According to DFT (PBE), Mo5N6Zr (C2/m) (biaxially strained by +2% in the (010) plane) has a calculated band gap Eg of 0.0 eV.

According to DFT (PBEsol), CInMn3 (Pm-3m) (using the Ti3InC cell parameters) has a calculated band gap Eg of 0.0 eV.

At the PBE+rVV10L level, Co6MnPt (P4/mmm) (biaxially strained by -0.75% in the (100) plane) shows a calculated band gap Eg of 0.0 eV.

When unstrained BRe3 (Cmcm) is measured, the band gap is 0 eV (a metal, no gap). According to DFT-LDA, BRe3 (Cmcm) (-2.25% biaxial strain in (001), no Poisson relaxation) has a calculated band gap Eg of 0.0 eV.

According to DFT-LDA, SSeV (P3m1) (using the SnSSe cell parameters) has a calculated band gap Eg of 0.0 eV.

According to DFT-LDA, CdZnS2 (P3m1) has a calculated band gap Eg of 1.2 eV.

According to HSE06@PBE, MoSTe (R3m) has a calculated band gap Eg of 0.7 eV.

According to HSE06@PBE, W2MoO9 (Cmmm) (-4.5% biaxial strain in the (001) plane) has a calculated band gap Eg of 1.9 eV.

At the optB86b-vdW level, C2N3V2W3 (Pm) shows a calculated band gap Eg of 0.0 eV.

As measured, unstrained Ge2Sb2Te5 (amorphous) has an optical gap of 0.7 eV (approximate). According to DFT (PBEsol), Ge2Sb2Te5 (Cm) (uniaxial strain ∥ [010]: +2.4%, transverse dimensions constant) has a calculated band gap Eg of 0.0 eV.

According to DFT (r2SCAN), Ge3Pd2Pt2Si (Pm) has a calculated band gap Eg of 0.0 eV.

At the DFT (PBE) level, a 2D sheet of I2La (under an in-plane biaxial strain of +3.2%) shows a calculated band gap Eg of 0.0 eV.

According to HSE06@PBE, Cd2S3SeZn2 (P3m1) (biaxially strained by +1.5% in the (0001) plane) has a calculated band gap Eg of 1.8 eV.

According to PBE0, BaCs2O12V4 (P4/mmm) has a calculated band gap Eg of 5.0 eV.

According to hybrid DFT (HSE06), MnNiP2S6 (C2) has a calculated band gap Eg of 2.3 eV.

According to DFT-LDA, Cl7K3Mn2 (I4/mmm) has a calculated band gap Eg of 0.6 eV.